First-principles data

Rh5Sn (Cmmm), (010) surface, 5.8 Å film | DFT (r2SCAN) | calculated band gap 0.00 eV
L12 PdCo₃ | MACE-MPA-0 (machine-learned potential) | formation energy 0.07 eV per atom